DFT results

SiO2(101) (α-cristobalite, 4.9 single silanols/nm²), band of the O-H stretch of hydrogen-bonded OH bonded to Hf and Si (one mode per cell) at the reacting site before the step O-HfCl3* + glycol → O-HfCl2(OCH2CH2OH)* + HCl (earlier: HfCl4 binds at O-H and loses Cl as HCl), computational cell 1.6 nm² in area; r2SCAN+rVV10 (remark: such values missed their lab check in r2SCAN+rVV10; rough for a hydrogen-bonded group); anharmonic wavenumber (Morse estimate) 3326 cm-1